DFT results

| Formula | System | Method | Remark | Al 2p3/2 binding energy (referenced to the vacuum level of the adsorbate-free surface, calibrated to one measured line) [eV] |
|---|---|---|---|---|
| amorphous Al$_{2}$O$_{3}$ with 7.2 OH groups/nm² | surface Al atom (bonded to 5 O, and to F of the adsorbate; 1.9 Å below the adsorbate-free surface's top heavy atom) beside intact adsorbed HfF4, coverage 0.90 per nm² | PBEsol ΔSCF on r²SCAN+rVV10 geometries | its lab check passed, but had no case like this; one small patch, and a learned potential made the glass; the surface is metastable, as it has a lower form; its calibration, in a metal, may not carry over; a bond of the surface opens | 79.54 |